| Formula | System | Theory | Remark | Hf 4f7/2 binding energy shift relative to the substrate peak [eV] | Initial-state component of the Hf 4f7/2 binding energy shift with respect to the substrate line [eV] | Hf 4f7/2 XPS shift due to final-state effects, measured from the substrate's own peak [eV] |
|---|---|---|---|---|---|---|
| fluorinated monoclinic HfO<sub>2</sub>(-111) surface (18.3 F/nm²) | surface Hf atom (bonded to 7 O and F; 5.5 Å below the adsorbate-free surface's top heavy atom) beside intact adsorbed AlMe3, 0.76 nm⁻² coverage | r2SCAN ΔSCF on r2SCAN+rVV10 geometries | its lab check passed, but had no case like this; the surface is metastable, as it has a lower form; partly dissociated, with a bond stretched by over 18%; at best metastable, as a reacted form is lower; a bond of the surface opens; less sure for a transition metal in a compound | 0.04 | 0.07 | -0.03 |